Computed values

PET-OMat-S (machine-learned potential) predicts that Ca1 Fe1 O1 Te1 in No. 11 has a volume of 21.3 Å³/atom.
DFT-PBEsol gives PuGa in I4/mmm (+0.75% uniaxial strain along [110]) a volume of 20.3 Å³/atom.
vdW-DF-C09 predicts that Ga3 In1 P1 Sb3 in No. 25 has a volume of 28.2 Å³/atom.
Experiment gives unstrained GaAs (cubic, F-43m) a band gap of 1.35 eV. LDA (VWN) gives GaAs in P63/mmc (on the lattice of AlAs) a calculated band gap of 0.00 eV.